Computed values

DFT (r2SCAN) predicts that wz-GaN with a cation-site Nd concentration of 4.17% (zero stress, single Ga46Nd2N48 SQS, monodomain state) (remark: not checked against measurements) has an elastic constant C11 of 334 GPa, an elastic constant C12 of 129 GPa, an elastic constant C13 of 100 GPa, an elastic constant C33 of 365 GPa and an elastic constant C44 of 89 GPa. r²SCAN+rVV10 on rescaled rev-vdW-DF2 geometries gives the (112) slab of tetragonal MoSi2 with one Cl atom substituted at the Mo site 5.0 Å below its Si-terminated surface (Cl moves off-site on relaxation) (remark: the same calculation in rev-vdW-DF2 missed its lab check on pure metals) a substitution energy of Cl for Mo (Cl referenced to gas-phase HCl minus ½ H2, Mo to solid Mo) of 7.14 eV. PBEsol on rescaled r²SCAN geometries predicts that a freestanding 1.9 nm (110) film of AlRu (space group Pm-3m, no. 221) (9 atomic layers thick, top surface covered by an ordered oxygen overlayer at 7.9 atoms nm⁻²) (remark: not checked against measurements) has an oxygen adsorption energy ΔE_ads per adatom (referenced to ½ O2, negative if favorable, without zero-point correction) of -3.22 eV. DFT (r2SCAN) gives substitutional Ir solute on the Zr site at the (0001) deformation fault (I2) in Zr (space group P63/mmc, no. 194) a shortest interatomic distance from Ir at the site adjacent to the fault plane (closest site) of 2.7 angstrom, a shortest bond length of Ir in the bulk-like region away from the fault of 2.878 angstrom and a relaxation volume Ω_rel in the bulk-like region distant from the fault of -13.7 Å³. PBE0-D3(BJ)//ωB97X-D3(BJ) gives gaseous MnBr(CO)4 (name: bromotetracarbonylmanganese) (remark: not checked against measurements; the double hybrid and the other functionals disagree) a vertical ionization potential of 8.79 eV. hybrid DFT (HSE06) gives interstitial hydrogen in β-N4Si3 (total spin moment of 0 μB in the +1 charge state and 1 μB in the 0 charge state, with a metastable structure in the 0 charge state) (remark: one charge is never the lowest (negative U); from an extrapolated curve; such barriers missed their lab check, and real ones can be far lower) a classical electron capture barrier at charge +1 from the configuration coordinate diagram of 0.12 eV, a Marcus barrier for conduction-band electron capture by the +1 charge state of 0.17 eV and a Marcus barrier height for hole trapping at the defect with charge 0 of 2.33 eV. PBEsol on r²SCAN+rVV10 geometries predicts that a wurtzite Al0.67Sc0.33N(0001) film sandwiched between N-terminated VN(111) electrodes under short-circuit conditions (8-cation-layer film, minority cations ordered in zigzag chains, NaCl-type VN electrodes strained to the film's lattice, monodomain, sharp interfaces) (remark: not checked against measurements; an electrode reconstructed; sensitive to spin) has an electric field in the film perpendicular to the interfaces (positive in the polarisation direction) of -0.2 MV/cm. r²SCAN with HSE06 band edges gives Mo on Pb's site in tetragonal PbTiO3 (space group P4mm) (remark: a further charge may be stable) a highest thermodynamically stable charge state of 4 e and a lowest charge state that is stable of 1 e. ωB97M(2)//PBE0-D3(BJ) gives the gas-phase reaction SbH2Et → SbH3 + C2H4 (remark: not checked against measurements) a ΔH_298K for the reaction of 104.1 kJ/mol. r²SCAN-D4//ωB97X-D3(BJ) predicts that the HfF2 + O channel of gas-phase HfOF2 dissociation (remark: not checked against measurements; the spin-orbit correction may lower a closed shell slightly too much) has a bond dissociation energy D_0 of 7.10 eV. PBEsol on HSE06 geometries gives silicon-site carbon neighboring an oxygen vacancy in α-quartz O2Si (charge +1, spin 1/2, about C1 symmetry, nucleus: O with 2 Si at 1.61 to 1.62 Å, 1.62 Å from the atom with the most spin) (remark: this charge is never the stable one) an isotropic hyperfine parameter a for ¹⁷O of -48.3 MHz, an anisotropic ¹⁷O hyperfine coupling constant b (A∥ = a + 2b) of -12.8 MHz, an e²qQ/h for ¹⁷O of -4.93 MHz and a Voronoi spin population of the atom of 0.080 electrons. ωB97M-V//ωB97X-D3(BJ) predicts that the gas-phase dissociation SeEtF⁻ → SeEt + F⁻ (remark: not checked against measurements) has a dissociation energy at 0 K of 1.01 eV. DFT (PBEsol) predicts that grain-boundary Ru in bcc Mo, S3 (112)[1-10] symmetric tilt boundary (one solute per 0.73 nm² of boundary area) (remark: only its sign in r2SCAN was checked against measurements) has a Rice-Wang ΔW_sep per solute, most favorable free-surface site on either side of the fracture (< 0 embrittling) of -0.25 eV. rev-vdW-DF2 gives one Ir atom on free-standing pristine monolayer 1H-NbS2 (where it lands) a Bader charge of Ir of -0.15 e, a Hirshfeld atomic spin moment, Ir of 0.00 μB, a spin moment of the whole cell (N↑ − N↓) of 0 μB, a distance of closest approach between Ir and S atoms of 2.24 angstrom and a distance of closest approach between Ir and Nb atoms of 2.69 angstrom. ωB97M-V//ωB97X-D3(BJ) predicts that the gas-phase dissociation SnMeI3⁻ → SnI3 + CH3⁻ (remark: not checked against measurements) has a dissociation energy at 0 K of 4.77 eV. DFT (r2SCAN) predicts that B1-phase GaN with Mg occupying 12.5% and Ti occupying 12.5% of cation sites (stress-free, Ga36Mg6Ti6N48 SQS supercell, one configuration) (remark: not checked against measurements) has an a of 4.239 angstrom. scalar-relativistic PBE0 predicts that an isolated pair of neutral Co and Nb atoms (lowest electronic state found, relative to the separate atoms) (remark: not checked against measurements) has a pair potential V(r) at r = 0.6 Å of 983.7 eV, a pair potential V(r) at r = 0.7 Å of 530.0 eV, a pair potential V(r) at r = 0.8 Å of 292.4 eV, a pair potential V(r) at r = 0.9 Å of 167.3 eV, a pair potential V(r) at r = 1 Å of 98.09 eV and a pair potential V(r) at r = 1.1 Å of 57.44 eV. LAK ΔSCF on r²SCAN geometries gives an O atom (of a hydroxyl; neighbours Zn at 2.14 Å (which has 4 O), In at 2.16 Å (6 O), In at 2.22 Å (6 O); H at 1.005 Å; 1.0 Å from the defect) at interstitial H (charge -1; as a hydroxyl; nearest metals Zn at 2.5 Å, Ga at 2.5 Å, Zn at 2.5 Å, In at 2.6 Å and In at 2.8 Å) in In-Ga-Zn oxide (amorphous, 3:1:1 metal atomic ratio) (remark: a learned potential made the glass; it may ionize in a larger cell; metals trap two of the electrons, and in HSE06 such forms are almost never as stable as charge +1; includes a lasting rearrangement of the glass; without the cell's charged background, about 0.2 eV higher per unit of positive charge) an O 1s chemical shift in binding energy, referenced to the average of all O sites in the defect-free film of 0.82 eV. hybrid DFT (HSE06) predicts that an adatom of Ni on free-standing monolayer 2H-MoTe2 (remark: the same atoms are lower as another defect; not checked against measurements) has a binding energy of the free neutral atom to the sheet (positive if bound) of 1.68 eV. B2GP-PLYP-D3(BJ)//ωB97X-D3(BJ) gives the gas-phase dissociation WF3(OH) → WF2(OH) + F (remark: not checked against measurements; a ground state's spin is unsure) a bond dissociation energy D_0 of 5.55 eV. r²SCAN with HSE06 band edges gives gallium-site zirconium in GaN (remark: a further charge may be stable; this method missed its lab check) a highest thermodynamically stable charge state of 1 e and a lowest charge state that is stable of 0.00 e. ωB97M-V//ωB97X-D3(BJ) predicts that gaseous Hf(MeCp) (name: (methylcyclopentadienyl)hafnium) (remark: a ground state's spin is unsure; spin-contaminated) has a ΔE_relax (cation, neutral geometry → cation geometry) of -0.04 eV. LAK on r²SCAN geometries gives an O atom (bonded to 1 In, 1 Ga and 2 Zn; 3.77 Å from the defect) at interstitial H (charge -1; as a hydroxyl; nearest metals Zn at 2.4 Å, Ga at 2.5 Å, Zn at 2.6 Å, Ga at 2.7 Å and Zn at 2.7 Å) in amorphous In-Ga-Zn oxide (In:Ga:Zn = 1:2:1) (remark: such values missed their lab check; a learned potential made the glass; it may ionize in a larger cell; metals trap two of the electrons, and in HSE06 such forms are almost never as stable as charge +1) a ¹⁷O quadrupolar coupling constant C_Q of -2.21 MHz. DD-r²SCAN gives interstitial aluminum in Si (most stable geometry for each charge state) a triply degenerate eigenvalue of the elastic dipole tensor (q = +2, EF = Ev, > 0 for dilatation of the crystal) of 7.5 eV.